We ran LDA on the F<sub>i</sub>[0] defect in Pb<sub>4</sub>SnS<sub>4</sub>Se (Cm, monoclinic) (30 atoms per supercell, pure elements as reference) (remark: doubtful: it includes the strain energy of another functional's geometry) and found that its formation energy is -2.35 eV. When the V<sub>S</sub>[0] defect (site 1 of 2) in CsScS<sub>2</sub> (R3m, rhombohedral) (28 atoms per supercell, pure elements as reference) is calculated with PBEsol, the formation energy is 4.18 eV. We ran r²SCAN on the V<sub>Zn</sub>[0] defect in ZrZnGa<sub>2</sub> (P4/mmm, tetragonal) (32 atoms per supercell, pure elements as reference) (remark: doubtful) and found that its formation energy is 0.69 eV. We ran r²SCAN on a neutral Hf vacancy in a sheet of Hf2TiTe6 (27-atom cell, from the pure elements) and found that its formation energy is 5.06 eV. When the V<sub>In</sub>[0] defect (site 1 of 2) in RbYIn<sub>2</sub>Cl<sub>6</sub> (R3, rhombohedral) (30 atoms per supercell, pure elements as reference) is calculated with PBEsol, the formation energy is 1.26 eV. We ran PET-OMat-S (machine-learned potential) on the V<sub>Al</sub>[0] defect (site 3 of 3) in TiRh<sub>4</sub>Al<sub>3</sub> (P4/mmm, tetragonal) (32 atoms per supercell, pure elements as reference) and found that its formation energy is 2.27 eV. When the V<sub>Ta</sub>[0] defect in TaNbPd (P4/nmm, tetragonal) (24 atoms per supercell, pure elements as reference) is calculated with r²SCAN, the formation energy is 3.05 eV. We ran SG4 on the Ga<sub>Y</sub>[0] defect (next to 1 Ga, 12 Ni and 3 Y) in Y<sub>3</sub>Ni<sub>8</sub>Ga (Cm, monoclinic) (36 atoms per supercell, pure elements as reference) (remark: doubtful: it includes the strain energy of another functional's geometry) and found that its formation energy is 0.72 eV. We ran PET-OMAD-S (machine-learned potential) on the S<sub>Hg</sub>[0] defect in ordered Mg<sub>0.75</sub>Hg<sub>0.25</sub>S (Cmmm, orthorhombic) (32 atoms per supercell, pure elements as reference) and found that its formation energy is 1.59 eV. We ran HSE06+D3(BJ) on the S<sub>i</sub>[0] defect in ordered Hf<sub>0.5</sub>Ti<sub>0.5</sub>S<sub>2</sub> (P2<sub>1</sub>/m, monoclinic) (36 atoms per supercell, pure elements as reference) (remark: doubtful: it includes the strain energy of another functional's geometry) and found that its formation energy is 0.65 eV. When the V<sub>Rh</sub>[0] defect in Ru<sub>3</sub>Rh<sub>2</sub>CoAl<sub>6</sub> (Immm, orthorhombic) (24 atoms per supercell, pure elements as reference) is calculated with HSE06 (remark: doubtful: it includes the strain energy of another functional's geometry), the formation energy is 3.67 eV. When the V<sub>Hg</sub>[0] defect (next to 1 Se and 3 Te) in Hg<sub>2</sub>Zn<sub>2</sub>SeTe<sub>3</sub> (P3m1, trigonal) (32 atoms per supercell, pure elements as reference) is calculated with rev-vdW-DF2 (remark: doubtful: it includes the strain energy of another functional's geometry), the formation energy is 0.50 eV. We ran optB86b-vdW on the V<sub>Mg</sub>[0] defect (13-fold site) in Mg<sub>6</sub>CuGa<sub>2</sub> (P-62m, hexagonal) (27 atoms per supercell, pure elements as reference) (remark: doubtful: it includes the strain energy of another functional's geometry) and found that its formation energy is 0.82 eV. When the V<sub>Ta</sub>[0] defect in ScHfTaO<sub>6</sub> (P4<sub>2</sub>nm, tetragonal) (36 atoms per supercell, pure elements as reference) is calculated with r²SCAN, the formation energy is 19.08 eV. When the Nb<sub>Zr</sub>[0] defect in a sheet of HfZrNbS<sub>6</sub> (36 atoms per supercell, pure elements as reference) is calculated with SG4 (remark: doubtful: it includes the strain energy of another functional's geometry), the formation energy is 1.58 eV. When the V<sub>S</sub>[0] defect (next to 4 Cd) in Cd<sub>2</sub>ZnS<sub>2</sub>Se (Cm, monoclinic) (24 atoms per supercell, pure elements as reference) is calculated with PET-OMAD-S+D3(BJ) (machine-learned potential), the formation energy is 2.36 eV. When the V<sub>Sc</sub>[0] defect in ScCuB (Cmcm, orthorhombic) (30 atoms per supercell, pure elements as reference) is calculated with r²SCAN, the formation energy is 4.30 eV. When a neutral Mg vacancy in MgZn2O3 (I-4m2) (30-atom cell, from the pure elements) is calculated with SevenNet-0 (machine-learned potential), the formation energy is 7.93 eV. We ran SevenNet-l3i5 (machine-learned potential) on the Ta<sub>Hf</sub>[0] defect (site 2 of 2) in Hf<sub>3</sub>Ta<sub>2</sub>NbC<sub>6</sub> (P-3m1, trigonal) (36 atoms per supercell, pure elements as reference) and found that its formation energy is 0.82 eV. We ran PBEsol on a neutral Al-on-Ni antisite in Ti2PtNiCu2Al2 (P-4m2) (32-atom cell, from the pure elements) and found that its formation energy is 1.28 eV. We ran HSE06 on a neutral Co-on-B antisite (site 1 of 2) in MgScCo4B4 (P4/mmm) (40-atom cell, from the pure elements) (remark: doubtful: it includes the strain energy of another functional's geometry) and found that its formation energy is 2.66 eV. We ran HSE06 on the Ge<sub>Mo</sub>[0] defect in WMoGeSi<sub>3</sub> (P4/mmm, tetragonal) (48 atoms per supercell, pure elements as reference) (remark: doubtful: it includes the strain energy of another functional's geometry) and found that its formation energy is 6.14 eV. We ran r2SCAN+SOC on the V<sub>Zr</sub>[0] defect (site 2 of 3) in Zr<sub>3</sub>TaWC<sub>5</sub> (Cm, monoclinic) (30 atoms per supercell, pure elements as reference) (remark: doubtful: it includes the strain energy of another functional's geometry) and found that its formation energy is 8.79 eV. When the V<sub>Ru</sub>[0] defect (4-fold site) in CaRu<sub>6</sub>P<sub>4</sub> (P-6m2, hexagonal) (33 atoms per supercell, pure elements as reference) is calculated with r2SCAN-L (remark: doubtful: it includes the strain energy of another functional's geometry), the formation energy is 0.72 eV. When the V<sub>Ge</sub>[0] defect in Ti<sub>3</sub>Ir<sub>2</sub>Ge<sub>3</sub> (P-62m, hexagonal) (24 atoms per supercell, pure elements as reference) is calculated with MS0 (remark: doubtful: the cell isn't fully relaxed), the formation energy is 2.51 eV. When the V<sub>Si</sub>[0] defect in FeB-type HfSi (32-atom simulation cell, Si-rich chemical potentials) is calculated with PET-MAD-S 1.6 (machine-learned potential), the formation energy is 2.25 eV. We ran r2SCAN+D3(BJ)-ATM on the V<sub>Rb</sub>[0] defect in Rb<sub>2</sub>CuF<sub>5</sub> (P4/mmm, tetragonal) (32 atoms per supercell, pure elements as reference) and found that its formation energy is 6.94 eV. We ran HSE06 on the V<sub>Ca</sub>[0] defect in Ca<sub>2</sub>Pt<sub>4</sub>NiGe<sub>3</sub> (P-4m2, tetragonal) (30 atoms per supercell, pure elements as reference) (remark: doubtful: it includes the strain energy of another functional's geometry) and found that its formation energy is 3.51 eV. When the C<sub>S</sub>[0] defect in Nb<sub>4</sub>SnC<sub>2</sub>S (P-6m2, hexagonal) (32 atoms per supercell, pure elements as reference) is calculated with BEEF-vdW (remark: doubtful: it includes the strain energy of another functional's geometry), the formation energy is 1.71 eV. When the F<sub>i</sub>[0] defect in BaAg<sub>2</sub>ZnF<sub>8</sub> (P-1, triclinic) (36 atoms per supercell, pure elements as reference) is calculated with PET-MAD-S 1.6 (machine-learned potential), the formation energy is -1.49 eV. When a neutral Mn vacancy (next to 3 Al, 6 Mn and 3 Ta) in Ta2CrMn8Al (P3m1) (36-atom cell, from the pure elements) is calculated with PET-OMat-S (machine-learned potential), the formation energy is 2.61 eV. We ran WC on a neutral Ti-on-Al antisite (6-fold site) in Ti3Al3Si2C4 (P-3m1) (48-atom cell, from the pure elements) (remark: doubtful: it includes the strain energy of another functional's geometry) and found that its formation energy is -2.71 eV.